Calculated properties

## cyclic fragment cyclo[CH(CH₂CH₃)CH₂CH₂CH₂CH₂] on Ni-terminated δ-Ni₂Si(100), indexed with b < a < c
detailed balance with unit sticking on optB88-vdW//rev-vdW-DF2 results
remark: the same calculation in rev-vdW-DF2 missed its lab check on binding energies
common logarithm of the desorption rate coefficient k_des in s⁻¹ at 200 °C: 6.6
common logarithm of the desorption rate coefficient k_des in s⁻¹ at 300 °C: 8.4
common logarithm of the desorption rate coefficient k_des in s⁻¹ at 400 °C: 9.6

## CH3NH2 adsorbed on Si-terminated ZrSi2(021) (axes c < a < b)
detailed balance with unit sticking on RPBE//rev-vdW-DF2 results
remark: the same calculation in rev-vdW-DF2 missed its lab check on binding energies
common logarithm of the desorption rate coefficient k_des in s⁻¹ at 200 °C: 12.9
common logarithm of the desorption rate coefficient k_des in s⁻¹ at 300 °C: 13.5
common logarithm of the desorption rate coefficient k_des in s⁻¹ at 400 °C: 13.9

## Si-terminated TiSi(210) slab with SiI₃CH₃ adsorbed (bulk axes b < c < a)
detailed balance with unit sticking on optB88-vdW//rev-vdW-DF2 results
remark: the same calculation in rev-vdW-DF2 missed its lab check on binding energies; an adsorbate has partly split; some starts fell apart, so it may be short-lived
common logarithm of the desorption rate coefficient k_des in s⁻¹ at 200 °C: -3.6
common logarithm of the desorption rate coefficient k_des in s⁻¹ at 300 °C: -0.1
common logarithm of the desorption rate coefficient k_des in s⁻¹ at 400 °C: 2.4

## MoOCl₂ on Mo(111)
detailed balance with unit sticking on RPBE//rev-vdW-DF2 results
remark: the same calculation in rev-vdW-DF2 missed its lab check on binding energies
common logarithm of the desorption rate coefficient k_des in s⁻¹ at 200 °C: -33.2
common logarithm of the desorption rate coefficient k_des in s⁻¹ at 300 °C: -24.1
common logarithm of the desorption rate coefficient k_des in s⁻¹ at 400 °C: -17.8

## CH₃C(CH₂)OH adsorbed on Si-terminated MnP-type RhSi(011) (axes b < a < c)
detailed balance with unit sticking on optB88-vdW//rev-vdW-DF2 results
remark: the same calculation in rev-vdW-DF2 missed its lab check on binding energies
common logarithm of the desorption rate coefficient k_des in s⁻¹ at 200 °C: 5.6
common logarithm of the desorption rate coefficient k_des in s⁻¹ at 300 °C: 7.5
common logarithm of the desorption rate coefficient k_des in s⁻¹ at 400 °C: 8.9

## SiHBr3 adsorbed on Mo/Si-terminated tetragonal MoSi2(110)
detailed balance with unit sticking on optB88-vdW//rev-vdW-DF2 results
remark: the same calculation in rev-vdW-DF2 missed its lab check on binding energies
common logarithm of the desorption rate coefficient k_des in s⁻¹ at 200 °C: -8.2
common logarithm of the desorption rate coefficient k_des in s⁻¹ at 300 °C: -3.9
common logarithm of the desorption rate coefficient k_des in s⁻¹ at 400 °C: -0.9

## MoI₃ on Mo/N-terminated β-Mo₂N(001)
detailed balance with unit sticking on optB88-vdW//rev-vdW-DF2 results
remark: the same calculation in rev-vdW-DF2 missed its lab check on binding energies; some starts fell apart, so it may be short-lived
common logarithm of the desorption rate coefficient k_des in s⁻¹ at 200 °C: -40.9
common logarithm of the desorption rate coefficient k_des in s⁻¹ at 300 °C: -30.7
common logarithm of the desorption rate coefficient k_des in s⁻¹ at 400 °C: -23.5

## CH₂NH on Al-terminated RuAl(100)
detailed balance with unit sticking on r2SCAN+rVV10//rev-vdW-DF2 results
remark: the same calculation in rev-vdW-DF2 missed its lab check on binding energies
common logarithm of the desorption rate coefficient k_des in s⁻¹ at 200 °C: 0.2
common logarithm of the desorption rate coefficient k_des in s⁻¹ at 300 °C: 3.2
common logarithm of the desorption rate coefficient k_des in s⁻¹ at 400 °C: 5.3

## N(CH₃)₃ adsorbate on Al-terminated γ-TiAl (110)
detailed balance with unit sticking on optB88-vdW//rev-vdW-DF2 results
remark: the same calculation in rev-vdW-DF2 missed its lab check on binding energies
common logarithm of the desorption rate coefficient k_des in s⁻¹ at 200 °C: 5.8
common logarithm of the desorption rate coefficient k_des in s⁻¹ at 300 °C: 7.6
common logarithm of the desorption rate coefficient k_des in s⁻¹ at 400 °C: 8.9

## HCHO on Si-terminated tetragonal WSi₂(112)
detailed balance with unit sticking on RPBE//rev-vdW-DF2 results
remark: the same calculation in rev-vdW-DF2 missed its lab check on binding energies
common logarithm of the desorption rate coefficient k_des in s⁻¹ at 200 °C: 4.9
common logarithm of the desorption rate coefficient k_des in s⁻¹ at 300 °C: 7.0
common logarithm of the desorption rate coefficient k_des in s⁻¹ at 400 °C: 8.5

## single-atom F adsorbate on the mixed Al+Ir termination of IrAl(110)
detailed balance with unit sticking on rev-vdW-DF2 results
remark: this method missed its lab check on binding energies
common logarithm of the desorption rate coefficient k_des in s⁻¹ at 200 °C: -33.5
common logarithm of the desorption rate coefficient k_des in s⁻¹ at 300 °C: -25.2
common logarithm of the desorption rate coefficient k_des in s⁻¹ at 400 °C: -19.4

## Al(N(CH₃)₂)(C₂H₅)₂ adspecies on the Al-terminated (110) surface of Al₃Ti
detailed balance with unit sticking on r2SCAN+rVV10//rev-vdW-DF2 results
remark: the same calculation in rev-vdW-DF2 missed its lab check on binding energies; some starts fell apart, so it may be short-lived
common logarithm of the desorption rate coefficient k_des in s⁻¹ at 200 °C: -1.1
common logarithm of the desorption rate coefficient k_des in s⁻¹ at 300 °C: 2.4
common logarithm of the desorption rate coefficient k_des in s⁻¹ at 400 °C: 4.8